First-principles data

1. Ge(111), with one H on each top Ge atom, etch step (*Ge)SiI3 + I(g) → *Ge• + SiI4(g) (I• breaking the last Si-Ge back bond, from the Si side), 1.25 nm² cell: r2SCAN+rVV10 silicon-iodine distance in the transition-state geometry, for the bond that forms 3.11 Å, silicon-germanium distance in the transition-state geometry, for the bond that breaks 2.50 Å, lower bound on the magnitude of the transition-state imaginary frequency 128 1/cm